PF$_{3}$/MoSi$_{2}$(112) adsorption system (tetragonal phase, Si-terminated, 15.7 Si/nm² preadsorbed), 1.65 nm² cell by rev-vdW-DF2 (remark: this method missed its lab check on clean surfaces; the search may have missed a lower arrangement of the layer; the layer is metastable; the clean surface's cell may differ in width) → change in adsorption energy from the clean surface (positive if weaker) -0.03 eV
gaseous IrO4⁻, triplet, anion of: iridium tetroxide by ωB97X-D3(BJ) → Ir-O distance (center to ligand) 1.750 Å, smallest O-Ir-O angle 109 degrees, largest O-Ir-O angle 110 degrees
monoclinic (P21/c) HfO$_{2}$ with La on 6.25% and Sc on 6.25% of cation sites and compensating vacancies on 3.12% of O sites, stress-free, one quasi-random Hf28La2Sc2O62 cell by DFT (PBEsol) (remark: not checked against measurements) → mean optical permittivity 4.89
the reaction NbF* + H* → Nb* + HF* on Si-terminated NbSi2(10-12) by harmonic transition-state theory on r²SCAN+rVV10//rev-vdW-DF2 (remark: the same calculation in rev-vdW-DF2 missed its lab check on barriers; only an estimate, as no saddle converged) → log10 of the forward rate constant in s⁻¹ (200 °C, per site at unit coverages) -11.7, log10 of the forward rate constant in s⁻¹ (300 °C, per site at unit coverages) -7.0, log10 of the forward rate constant in s⁻¹ (400 °C, per site at unit coverages) -3.6
the gas-phase reaction AuMe3(C2H4) → AuMe3 + C2H4 by PBE0-D3(BJ) (remark: this method missed its lab check) → bond dissociation enthalpy at 298 K 80.6 kJ/mol, reaction entropy at 298 K and 1 bar 182 J/(mol K)
diamond cubic Si (Fd-3m, no. 227), tin-vacancy complex, net spin 1 μB at charge -1 and 0 μB at charge -2 by r2SCAN meta-GGA (remark: it has rearranged away from the named sites; one charge would lose its carrier to a band; such energies were too low in their lab check) → vertical emission energy if radiative (hole capture at charge -2) 0.75 eV
cubic Cu (Fm-3m, no. 225), surface step with line direction [1-12] on the (110) plane, unreconstructed, one layer high, from the vicinal (13 11 -1) surface with terraces 12.4 Å wide by DFT (PBEsol) → lowering of the step energy by relaxation (per period) 20 meV, number of missing neighbours per period (within 3.03 Å, beyond the terraces') 1, step period 4.37 Å, step height 1.26 Å
gaseous RhCp(CO)(PMe3), name: carbonyl(cyclopentadienyl)(trimethylphosphine)rhodium by binary-encounter-Bethe (BEB) theory on Hartree-Fock orbitals with an ωB97M-V threshold (remark: not checked against measurements; Hartree-Fock's electronic state may differ from DFT's) → total electron-impact ionization cross section at 8 eV 0.390 Å², total electron-impact ionization cross section at 10 eV 1.24 Å², total electron-impact ionization cross section at 12 eV 2.56 Å², total electron-impact ionization cross section at 15 eV 5.15 Å², total electron-impact ionization cross section at 20 eV 11.3 Å², total electron-impact ionization cross section at 30 eV 20.8 Å²
clean Mo(110), surface Mo atom (bonded to 10 Mo, and to C of the adsorbate; level with the adsorbate-free surface's top heavy atom; one of 5 alike) beside reacted GaMe3 (split into CH3Ga (on Mo) and 2 × CH3 (on Mo)), coverage 0.89 per nm² by RPBE ΔSCF on r²SCAN+rVV10 geometries (remark: its lab check passed, but had no case like this; other products may be lower) → core-level Mo 3d5/2 binding energy (from the Fermi level, calibrated to one measured line) 227.73 eV, core-level Mo 3d5/2 binding-energy shift (relative to the substrate's own line) -0.17 eV
dissociation of cyclo[C(CH$_{3}$)(SiCl$_{2}$)CHCHCHCH]* into cyclo[C(CH$_{3}$)(SiCl)CHCHCHCH]* and Cl* on Sc/Si-terminated ScSi(010) (c < a < b setting) by harmonic transition-state theory on rev-vdW-DF2 (remark: this method missed its lab check on barriers; the program warned about an electronic state; a lower minimum than the products' lies just after the saddle) → log10 of the backward rate constant in s⁻¹ (300 °C, per site at unit coverages) 12.2
tetragonal TiAl (P4/mmm, no. 123), isolated [110] wire in vacuum, 0.76 nm in diameter,, indices of the four-atom cell, 8 atoms per repeat, as Al4Ti4, 300 K, current along the wire by r2SCAN meta-GGA (remark: not checked against measurements; magnetic here, unlike the bulk, perhaps spuriously) → ballistic conductance 2.75 G₀, ballistic conductance per cross-sectional area 0.466 ×10¹⁵ S/m², ratio to the bulk's ballistic conductance per area 0.554, ratio to the bulk's conductivity (at the same constant relaxation time) 0.634, share of the ballistic conductance in the majority spin channel 63 %
gas-phase reaction Si(NMe2)(OiPr)3 → Si(OiPr)3 + NMe2 by ωB97M-V//PBE0-D3(BJ) (remark: not checked against measurements) → bond dissociation enthalpy at 298 K 440.9 kJ/mol, Gibbs energy of reaction at 298 K and 1 bar 379 kJ/mol, Gibbs energy of reaction at 500 K and 1 bar 336 kJ/mol, Gibbs energy of reaction at 700 K and 1 bar 295 kJ/mol
gas-phase reaction InBr3(PH3) → InBr3 + PH3 by a collision-limit estimate on ωB97M-V//PBE0-D3(BJ) (remark: not checked against measurements) → log10 of an upper bound on the high-pressure rate constant in s⁻¹ (200 °C) 10.4, log10 of an upper bound on the high-pressure rate constant in s⁻¹ (300 °C) 11.5, log10 of an upper bound on the high-pressure rate constant in s⁻¹ (400 °C) 12.3
zinc blende GeSi (F-43m, no. 216), lanthanum at the germanium position, ordered model, charge -1, La relaxed off the site, like an interstitial beside a vacancy, no free-carrier scattering, 1e20 defects/cm³ by PBEsol (partly with r²SCAN force constants) + T-matrix and Boltzmann transport (remark: the same calculation in r2SCAN missed its lab check on dopants that give free carriers; from a small supercell, whose images affect the defect strongly; the real, disordered material conducts heat much less well; rough, as an atom is too loosely held to be harmonic) → lattice thermal conductivity at 300 K (with only the defect's mass change) 61.3 W/(m K), lattice thermal conductivity at 300 K (with only the defect's force-constant change) 21.1 W/(m K)
bare Ru(0001) versus amorphous SiO2 with 4.1 Si-CH3 per nm², initial uptake of tricarbonyl(trimethylenemethane)ruthenium after the inhibitor aniline (100 Pa; a layer with a one-molecule gap in each cell wherever it stays), precursor at 10 Pa by transition-state theory on rev-vdW-DF2//r²SCAN+rVV10 (no better than guessing on published processes) (remark: this method missed its lab check on sticking probabilities; first steps on ideal surfaces, not a film's selectivity; one patch of a glass that a learned potential made; the slab may have a lower form; this approach missed its lab check on selectivity; uptake on Ru(0001) may be too high; uptake on methylated SiO2 is rough) → log10 of the uptake rate on Ru(0001) over that on methylated SiO2 (150 °C) 19.4, log10 of the uptake rate on Ru(0001) over that on methylated SiO2 (250 °C) 16.1, log10 of the uptake rate on Ru(0001) over that on methylated SiO2 (350 °C) 13.8
Ni_6 cluster on 1L-WSe$_{2}$, lowest heaped or upright form by r²SCAN+rVV10 → shortest Ni-Ni distance within the cluster 2.25 Å, shortest distance to a surface Se atom 2.23 Å, net Bader charge on the cluster 0.41 e, net Hirshfeld spin moment on the cluster 4.1 μB, adhesion energy against the free cluster frozen in this shape (positive if bound) 4.29 eV
ZB Al$_{0.83}$Sc$_{0.17}$N containing 16.7% gadolinium (cation basis), stress-free, one quasi-random Al32Sc8Gd8N48 cell by DFT-LDA (remark: not checked against measurements) → energy relative to the wurtzite phase 95.3 meV per formula unit
gas-phase reaction HfBr(NMe2)3 → Hf(NMe2)3 + Br by a collision-limit estimate on CCSD(T)//PBE0-D3(BJ) (remark: not checked against measurements) → log10 of an upper bound on the high-pressure rate constant in s⁻¹ (200 °C) -36.4, log10 of an upper bound on the high-pressure rate constant in s⁻¹ (300 °C) -27.0, log10 of an upper bound on the high-pressure rate constant in s⁻¹ (400 °C) -20.5
(41-54) twin in WC-type TaN by RPBE (remark: not checked against measurements; a lower structure may exist; the cut leaves faces that lie above the crystal's plain ones) → work of separation 2.96 J/m²
cubic C (Fd-3m, no. 227), under a constant hydrostatic tension of 2 GPa, in shear on (111) along [11-2], other stresses relaxed, stress and strain counted from the hydrostatic state by r2SCAN meta-GGA → strain enthalpy (at 1.4% shear strain) 1.8 meV/atom, strain enthalpy (at 3.5% shear strain) 11.1 meV/atom, strain enthalpy (at 7% shear strain) 43.3 meV/atom, strain enthalpy (at 10.5% shear strain) 95.0 meV/atom, strain enthalpy (at 14% shear strain) 164.2 meV/atom, strain enthalpy (at 17.5% shear strain) 249.0 meV/atom
reaction Ti(N(CH3)2)CpN* → TiCpN* + N(CH3)2* on N/Ti-terminated TiN(100) by optB88-vdW//rev-vdW-DF2 (remark: the same calculation in rev-vdW-DF2 missed its lab check) → activation barrier from the adsorbed reactant 1.72 eV
tetragonal HfSiO$_{4}$ (I4$_{1}$/amd, no. 141), vacant hafnium site, net spin 1 μB at charge -1 and 0 μB at charge -2 by DD-r²SCAN (remark: one charge is never the lowest (negative U); such values missed their lab check) → vertical emission energy if radiative (electron capture at charge -1) 4.55 eV, vertical photoionization energy (electron release from charge -2) 7.63 eV, vertical emission energy if radiative (hole capture at charge -2) 0.95 eV, vertical photoionization energy (hole release from charge -1) 4.03 eV
amorphous In-Ga-Zn oxide (In:Ga:Zn = 1:3:2), Ga atom (with a share of the trapped electrons; neighbours O at 1.85, 1.89 and 1.95 Å; nearest metal Ga at 2.54 Å; 2.38 Å from the defect) at interstitial H (charge -1; as a hydroxyl; nearest metals Ga at 2.4 Å, In at 2.7 Å, In at 2.8 Å, Ga at 3.1 Å and Zn at 3.4 Å) by LAK on r²SCAN geometries (remark: such values missed their lab check; a learned potential made the glass; metals trap two of the electrons, and in HSE06 such forms are almost never as stable as charge +1) → quadrupole coupling C_Q of ⁷¹Ga -21.2 MHz, field-gradient asymmetry η 0.51
wurtzite AlN (P6$_{3}$mc, no. 186), sodium at the aluminum position, in its lowest form at each charge by HSE06 hybrid DFT (remark: not checked against measurements) → transition level above valence band (0/-1) 1.37 eV, pressure coefficient of the transition level's height above the valence band (0/-1) 1 meV/GPa, pressure coefficient of the transition level's depth below the conduction band (0/-1) 43 meV/GPa